Simulation summary

formula & symmetry & theory & remark & enthalpy of formation [eV/atom] \\
\hline
trigonal ZrTiSnSe$_{6}$ & P3m1 & DFT-LDA & doubtful: it includes the strain energy of another functional's geometry & -0.90 \\
tetragonal Ba$_{5}$SrLa$_{2}$In$_{8}$ & I4/mmm & PET-MAD-S 1.6 (machine-learned potential) & - & -0.58 \\
tetragonal Co$_{3}$Ni$_{2}$ & P4/mmm & optB88-vdW & - & 0.01 \\
tetragonal MoW$_{3}$Co$_{8}$ & P$\bar{4}$m2 & SevenNet-l3i5 (machine-learned potential) & - & -0.13 \\
rhombohedral HgBe$_{4}$S$_{2}$Te$_{3}$ & R3m & PET-OMAD-S (machine-learned potential) & - & -0.42 \\
rhombohedral OsAs$_{6}$O$_{12}$ & R$\bar{3}$ & r2SCAN+D3(BJ) & - & -1.22 \\
Pt2MoTeSe5 & Cm & r2SCAN meta-GGA & doubtful: it relaxed to a cell whose proportions differ from the given one's by over 8% & -0.36 \\
orthorhombic SrScF$_{5}$ & Immm & TPSS & doubtful: it includes the strain energy of another functional's geometry & -3.94 \\
orthorhombic Hf$_{2}$PdPtGe$_{2}$ & Pmc2$_{1}$ & MACE-MPA-0 (machine-learned potential) & - & -0.88 \\
trigonal PbMg$_{7}$S$_{6}$Se$_{2}$ & P3m1 & HSE06 hybrid DFT & - & -1.34 \\
orthorhombic ZnCrO$_{2}$ & Cmmm & AM05 & doubtful: it includes the strain energy of another functional's geometry & -1.20 \\
trigonal CsRbCd$_{2}$SbP & P$\bar{3}$m1 & DFT (PBEsol) & - & -0.31 \\
monoclinic KAlS$_{2}$ & C2 & DFT-LDA & doubtful: it includes the strain energy of another functional's geometry & -1.34 \\
MoCo2Cu & I4/mmm & DFT (PBEsol) & - & 0.04 \\
tetragonal MgTl$_{2}$CdF$_{6}$ & P4/mmm & vdW-DF-cx & doubtful: it includes the strain energy of another functional's geometry & -2.50 \\
monoclinic In$_{2}$Hf$_{2}$O$_{7}$ & C2/m & r2SCAN+rVV10 & - & -2.76 \\